DFT results

silicon-I, complex formed by N on a lattice site and a lattice vacancy (N_Si–V_Si), charge 0, spin 1/2, about Cs symmetry, nucleus: Si with 4 Si at 2.35 to 2.36 Å, 5.88 Å from the atom with the most spin; DD-PBE0 on HSE06 geometries (remark: the isotropic part lacks core polarization); A_iso(²⁹Si): -12.4 MHz; anisotropic HF interaction constant b for ²⁹Si (defined by A∥ = a + 2b): -1.72 MHz